Calculated properties

At the r²SCAN level, the (001) surface of orthorhombic LaYO3 in Pnma (ending in 2 O over O, from the bulk band edges) shows an IP of 5.54 eV.
According to r2SCAN+U, the (001) face of hulsite (Fe3O2(BO3)) (terminated by 2 O over Fe, from the bulk band edges) has an IP of 5.63 eV.
At the HSE level, the (001) face of scheelite-type ZrGeO4 (terminated by 2 O over ZrGe, from the bulk band edges) shows an IP of 8.75 eV.
According to r²SCAN, the (10-11) face of Sr5V3O12F in P63/m (terminated by half a layer of O over Sr, O, half a layer of O and SrVO, from the bulk band edges) has an IP of 6.33 eV.
At the HSE level, the (100) surface of AlVSbO6 in P42nm (ending in 3 O over AlVSb, from the bulk band edges) shows an IP of 8.64 eV.
According to HSE, the (10-11) face of SiO2 in P6222 (terminated by O over Si, from the bulk band edges) has an IP of 9.00 eV. Measurements on SiO2 (amorphous) find an ionisation energy of 9.4 eV.
According to r2SCAN+rVV10, the (001) face of C18H30CdN4O6S2 in P-1 (terminated by H over 2 H, OH, H and C2H2, from the bulk band edges) has an IP of 5.49 eV.
According to r2SCAN+U, the (111) face of TaWO4 (tantalum tungsten oxide) in Cmmm (terminated by 2 O over TaW, from the bulk band edges) has an IP of 4.66 eV.
According to r²SCAN, the (11-20) face of BaB12H12 in P31c (terminated by half a layer of H over half a layer of H, half a layer of H, B, H, B, B, half a layer of H and B, from the bulk band edges) has an IP of 7.94 eV.
According to HSE, the (010) surface of KMo2O2Cl7 in C2/c (ending in Cl (out of KCl3) over O2Cl2, 2 Mo, 2 Cl, KCl2 (out of KCl3) and KCl3, from the bulk band edges) has an IP of 7.66 eV.
According to r²SCAN, the (110) surface of Ag3Ga2AlSe6 in I-4 (ending in 3 Se over Ag3Ga3, from the bulk band edges) has an IP of 5.76 eV.
According to r²SCAN, the (010) surface of BaCa2Si3O9 in P-1 (ending in O (out of SiO) over BaO, Si (out of SiO) and O, from the bulk band edges) has an IP of 6.70 eV.
At the r2SCAN+rVV10 level, the (011) surface of C14H12CdN8S2 in P-1 (ending in H (out of HN) over H (out of CH), H, C (out of CS) and H, from the bulk band edges) shows an IP of 5.75 eV.
At the r²SCAN level, the (001) face of BaMoO4 (barium molybdenum oxide) in C2/m (terminated by BaO2 (out of BaO3) over 2 O, from the bulk band edges) shows an IP of 6.63 eV.
According to r²SCAN, the (1-11) face of Bi14MoO24 (bismuth molybdenum oxide) in P1 (terminated by BiO over Bi2O3, from the bulk band edges) has an IP of 5.44 eV.
According to HSE, the (11-1) face of HfGe2O6 in C2/c (terminated by O over Ge, from the bulk band edges) has an IP of 9.51 eV.